Simulation summary

With r2SCAN+rVV10, we obtain for tetragonal AgGa5Se8 [P-42m] (at 600 K) a lattice thermal conductivity of 1.4 W/mK, a κL (isotopically pure) of 1.4 W/mK, a lattice thermal conductivity of a polycrystal with 100 nm grains of 1.1 W/mK, a lattice thermal diffusivity αL of 0.82 mm²/s, a CV of 1.67 MJ/(m³ K) and an anharmonic phonon line width in % of frequency (heat-capacity-weighted average) of 3.9.
With r2SCAN meta-GGA, we obtain for tetragonal SrAlGeF [P4/nmm] (at 300 K) (remark: metallic, and in good metals electrons carry most of the heat; the lattice part leaves out scattering by electrons, so may be too high) a κL,a of 8.1 W/mK, a lattice thermal conductivity along the b axis of 8.1 W/mK and a c-axis phonon thermal conductivity kph of 3.4 W/mK.
Calculations on CaBi2SnO8 [Cmmm] (at 600 K) with r2SCAN meta-GGA yield a lattice thermal conductivity of 5.5 W/mK, a κL (isotopically pure) of 5.5 W/mK, a lattice thermal conductivity of a polycrystal with 100 nm grains of 4.0 W/mK, a lattice thermal diffusivity αL of 1.9 mm²/s, a CV of 2.86 MJ/(m³ K) and an anharmonic phonon line width in % of frequency (heat-capacity-weighted average) of 3.8.
With r2SCAN meta-GGA, we obtain for monoclinic CaZn3O4 [Cm] (at 300 K) a lattice thermal conductivity of 10 W/mK, a κL (isotopically pure) of 10 W/mK, a lattice thermal conductivity of a polycrystal with 100 nm grains of 7.2 W/mK, a lattice thermal diffusivity αL of 3.9 mm²/s, a CV of 2.58 MJ/(m³ K) and an anharmonic phonon line width in % of frequency (heat-capacity-weighted average) of 1.7.
Calculations on monoclinic SrGeN2 [C2/c] (at 600 K) with r2SCAN meta-GGA yield a κL,a of 2.1 W/mK, a lattice thermal conductivity along the b axis of 2.1 W/mK and a c-axis phonon thermal conductivity kph of 1.2 W/mK.
Calculations on La2EuS4 [I-42d] (at 300 K) with r2SCAN meta-GGA yield a κL,a of 2.0 W/mK, a lattice thermal conductivity along the b axis of 2.0 W/mK and a c-axis phonon thermal conductivity kph of 2.2 W/mK.
Calculations on monoclinic Fe(PO4)F [C2/c] (at 300 K) with r2SCAN+U yield a lattice thermal conductivity of 4.0 W/mK, a κL (isotopically pure) of 4.0 W/mK, a lattice thermal conductivity of a polycrystal with 100 nm grains of 3.3 W/mK, a lattice thermal diffusivity αL of 1.6 mm²/s, a CV of 2.44 MJ/(m³ K) and an anharmonic phonon line width in % of frequency (heat-capacity-weighted average) of 2.7.
Calculations on Sr3Zn2P4 [C2/m] (at 600 K) with r2SCAN meta-GGA yield a lattice thermal conductivity of 1.7 W/mK, a κL (isotopically pure) of 1.7 W/mK, a lattice thermal conductivity of a polycrystal with 100 nm grains of 1.4 W/mK, a lattice thermal diffusivity αL of 0.93 mm²/s, a CV of 1.78 MJ/(m³ K) and an anharmonic phonon line width in % of frequency (heat-capacity-weighted average) of 4.7.
Calculations on orthorhombic BaAl2Se4 [Cccm] (at 300 K) with r2SCAN+rVV10 yield a lattice thermal conductivity of 2.6 W/mK, a κL (isotopically pure) of 2.7 W/mK, a lattice thermal conductivity of a polycrystal with 100 nm grains of 1.9 W/mK, a lattice thermal diffusivity αL of 2.0 mm²/s, a CV of 1.33 MJ/(m³ K) and an anharmonic phonon line width in % of frequency (heat-capacity-weighted average) of 1.4.
With r2SCAN+rVV10, we obtain for ScPSe2S2 [P-1] (at 600 K) a κL,a of 1.7 W/mK, a lattice thermal conductivity along the b axis of 1.2 W/mK and a c-axis phonon thermal conductivity kph of 0.46 W/mK.
Calculations on rhombohedral FeInF6 [R-3] (at 300 K) with r2SCAN+U yield a lattice thermal conductivity of 5.2 W/mK, a κL (isotopically pure) of 5.2 W/mK, a lattice thermal conductivity of a polycrystal with 100 nm grains of 4.0 W/mK, a lattice thermal diffusivity αL of 2.0 mm²/s, a CV of 2.56 MJ/(m³ K) and an anharmonic phonon line width in % of frequency (heat-capacity-weighted average) of 3.3.
Calculations on Ag2BiInS4 [Pmn21] (at 300 K) with r2SCAN+rVV10 yield a lattice thermal conductivity of 0.49 W/mK, a κL (isotopically pure) of 0.49 W/mK, a lattice thermal conductivity of a polycrystal with 100 nm grains of 0.44 W/mK, a lattice thermal diffusivity αL of 0.31 mm²/s, a CV of 1.56 MJ/(m³ K) and an anharmonic phonon line width in % of frequency (heat-capacity-weighted average) of 6.7.
With r2SCAN meta-GGA, we obtain for trigonal Ca3Mg2Cu2As4 [P-3m1] (at 300 K) a κL,a of 4.8 W/mK, a lattice thermal conductivity along the b axis of 4.8 W/mK and a c-axis phonon thermal conductivity kph of 2.4 W/mK.
With r2SCAN meta-GGA, we obtain for BeGeAsP [Cc] (at 600 K) a κL,a of 21 W/mK, a lattice thermal conductivity along the b axis of 21 W/mK and a c-axis phonon thermal conductivity kph of 22 W/mK.
With r2SCAN meta-GGA, we obtain for double perovskite Sr2HoNbO6 (at 600 K) a κL,a of 1.7 W/mK, a lattice thermal conductivity along the b axis of 1.6 W/mK and a c-axis phonon thermal conductivity kph of 1.7 W/mK.
Calculations on norrishite (KLiMn2Si4O12) (at 600 K) with r2SCAN+U yield a κL,a of 4.2 W/mK, a lattice thermal conductivity along the b axis of 4.6 W/mK and a c-axis phonon thermal conductivity kph of 0.76 W/mK.